| Compound | Symmetry | System | Theory | Remark | Result |
|---|---|---|---|---|---|
| Fr₂MoCuI₆ | Fm-3m | P = 1 GPa | BEEF-vdW | not the ground state | softest optical mode frequency at q = 0 (negative if unstable) -25.81 1/cm |
| Zr₆PtBiSb | P-6 | - | r²SCAN | - | electronic DOS in a window of about ±0.4 eV centered on the Fermi energy 0.668 states/eV per atom; maximum phonon frequency at Γ (simulation cell) 218.0 1/cm; mixing enthalpy with respect to P-62m Zr₆PtSb₂ and P-62m Zr₆PtBi₂ -0.962 meV atom⁻¹ |
| WRu₃ | I4/mmm | - | GGA-PBEsol | - | electronic DOS in a window of about ±0.2 eV centered on the Fermi energy 0.842 states/eV per atom; average electron speed at the Fermi level 4.973 10⁵ m/s; G_H 186.8 GPa; Young's modulus E in the Hill approximation 473.2 GPa; elastic constant C11 498.6 GPa; elastic constant C12 266.0 GPa |
| BaMn₂Bi₂ | I4/mmm | P = 2 GPa | r²SCAN | - | (V − V_0)/V_0 -4.729 % |
| SnSb₂O₆ | C2/c | - | LDA | - | volume per atom 12.6 A^3/atom |
| Ca₂Ti₂SnSiO₁₀ | C2 | - | r²SCAN | doubtful: the cell and its end members may not have kept one structure | mixing enthalpy with respect to C2/c CaTiSiO₅ and C2/c CaTiSnO₅ 13.43 meV atom⁻¹ |
| Ni₃Ag₂Bi | P-6m2 | - | GGA-PBEsol | - | elastic constant C33 191.3 GPa; elastic constant C44 30.53 GPa; Poisson's ratio (Hill) 0.355; longitudinal sound velocity v_l (polycrystalline) 4.129 km/s; polycrystalline transverse sound velocity 1.958 km/s; Debye temperature from elastic wave velocities 257.8 K |
| Ba₆ZrSe₂S₆ | Fm-3m | - | GGA-PBEsol | - | average electronic part of the relative permittivity 5.107; static refractive index n(0) averaged over directions 2.260; double refraction (n_e − n_o) 0.000 |
| BeZn₄S₂Se₃ | R3m | - | SG4 | - | electron effective mass 0.15 mₑ |
| Cs3RbS2 | P-4m2 | at 0.5 GPa | LDA | without LO-TO splitting | highest phonon wavenumber at q = 0 (without LO–TO splitting) 193 1/cm |
| Mn2Ge | P63/mmc | +1.5% shear strain between [0001] and [11-20] | MACE-MPA-0 (machine-learned potential) | - | E_strain 0.345 meV atom⁻¹; shearing stress (τ) 0.564 GPa |
| KYS₂ | R-3m | - | DD-r2SCANH | - | calculated smallest valence-to-conduction band gap at the same k-point 4.921 eV |